compound & symmetry & system & functional & density of states N(E) averaged over approximately E$_{F}$ ± 0.4 eV [states/eV per atom] \\
\hline
Ag$_{2}$Au$_{2}$Sr & I4/mmm & copper incorporated on the silver sublattice (Cu$_{Ag}$), 1-in-10 replacement & rev-vdW-DF2 & 0.343 \\